Calculated properties

Calculations on an O-vacancy defect near the SiO2–4H-SiC(1-100) interface (2-coordinated site (all Si) in amorphous SiO2, 0.4 Å away from interface 1) with TASK (remark: one site in one model; its rebonding leaves an atom further out short of a bond; involves a charge that breaks a bond of the interface's own; the same calculation in HSE06 missed its lab check) yield a trap energy ET − EV for the 0/-1 transition, with EV of 4H-SiC of 2.42 eV.